Simulation summary

Q: What does ωB97M-V//r²SCAN+rVV10 give for (2,4-dimethylpentadienyl)(ethylcyclopentadienyl)ruthenium adsorbed on a full inhibitor layer of bis(dimethylamino)dimethylsilane (bound by SiMe2(NMe2)2 + H* → SiC4H12N* + C2H7N; 2.1 per nm²), less one molecule per cell, on a-SiO₂ slab with 4.1 surface OH per nm² (lateral cell area: 1.45 nm²) (remark: not checked against measurements; one patch of a glass that a learned potential made; the reference layer relaxed to a lower form; the slab has a lower form)?
A: The adsorption energy for molecular (undissociated) adsorption, negative if favourable is -1.00 eV.

Q: What does rev-vdW-DF2//r²SCAN+rVV10 give for tris(tert-butoxy)(hydroxy)silane adsorbed on bare tungsten(110) (lateral cell area: 1.13 nm²) (remark: this method missed its lab check on desorption; crowded by its periodic images; the adsorbed molecule has a nearly broken bond)?
A: The adsorption energy for molecular (undissociated) adsorption, negative if favourable is -1.57 eV.

Task: estimate the rev-vdW-DF2//r²SCAN+rVV10 result for RuO4 adsorbed on a full inhibitor layer of benzenethiol (bound by PhSH + NH2* → C6H5S* + NH3; 3.4 per nm²), less one molecule per cell, on a-Si₃N₄ slab terminated by NH₂ (4.3 nm⁻²) and NH (4.3 nm⁻²) (lateral cell area: 1.16 nm²) (remark: not checked against measurements; one patch of a glass that a learned potential made; the slab has a lower form).
Answer: adsorption energy for molecular (undissociated) adsorption, negative if favourable -0.40 eV

Q: What does optB88-vdW//r²SCAN+rVV10 give for (cyclopentadienyl)tris(dimethylamido)hafnium adsorbed on a full inhibitor layer of aniline (bound by aniline → C6H6N* + ½ H2; 5.4 per nm²), less one molecule per cell, on bare copper(111) (lateral cell area: 1.48 nm²) (remark: not checked against measurements)?
A: The adsorption energy for molecular (undissociated) adsorption, negative if favourable is -0.82 eV.

Task: estimate the rev-vdW-DF2//r²SCAN+rVV10 result for H2 adsorbed on amorphous Al2O3 with 7.2 OH per nm², carrying the product of O-H* + Ru(PhEt)(Et-chd) → O-Ru(PhEt)(Et-chd·H)* (1.11 nm² cell) (remark: not checked against measurements; one patch of a glass that a learned potential made; the slab has a lower form).
Answer: adsorption energy for molecular (undissociated) adsorption, negative if favourable -0.11 eV

Q: What does rev-vdW-DF2//r²SCAN+rVV10 give for tetrakis(tert-butoxo)hafnium adsorbed on a full inhibitor layer of butylphosphonic acid (bound by BuPO3H2 → PC4H10O3* + ½ H2; 5.7 per nm²) on bare Ru(0001) (1.57 nm² cell) (remark: not checked against measurements; the reference layer relaxed to a lower form)?
A: The adsorption energy for molecular (undissociated) adsorption, negative if favourable is -0.67 eV.

Q: What does HSE06-D3(BJ)//r²SCAN+rVV10 give for dichlorobis(cyclopentadienyl)hafnium adsorbed on a full inhibitor layer of acetic acid (bound by AcOH + OH* → C2H3O2* + H2O; 6.7 per nm²), less one molecule per cell, on a-HfO₂ slab with 6.7 surface OH per nm² (lateral cell area: 1.19 nm²) (remark: not checked against measurements; a better pose may have been missed; one patch of a glass that a learned potential made)?
A: The adsorption energy for molecular (undissociated) adsorption, negative if favourable is -0.82 eV.

Q: What does optB88-vdW//r²SCAN+rVV10 give for bis(ethylcyclopentadienyl)ruthenium adsorbed on a full inhibitor layer of trimethoxy(propyl)silane (bound by Si(nPr)(OMe)3 → SiC5H13O2* + CH3O*; 1.7 per nm²), less one molecule per cell, on bare TiN(100) (1.78 nm² cell) (remark: not checked against measurements; its electronic state is in doubt)?
A: The adsorption energy for molecular (undissociated) adsorption, negative if favourable is -1.17 eV.